Calculated properties

GGA-PBEsol run on IrCoSi₂ [#4] finished: shortest bond length from Ir to its first coordination sphere = 2.393 Å, longest Ir–neighbour distance in the first coordination sphere = 2.866 Å
r²SCAN run on RuIrO₄ [#65], biaxial ε_∥ = -1.6%, (010) plane (remark: doubtful) finished: shortest bond length from Ir to its first coordination sphere = 1.972 Å
GGA-PBE run on IrPt₂PdSi₄ [#6] finished: shortest bond length from Ir to its first coordination sphere = 2.417 Å, longest Ir–neighbour distance in the first coordination sphere = 2.959 Å
r²SCAN run on ordered IrPtGe₀.₅Si₁.₅ [#6] finished: shortest bond length from Ir to its first coordination sphere = 2.394 Å, longest Ir–neighbour distance in the first coordination sphere = 3.088 Å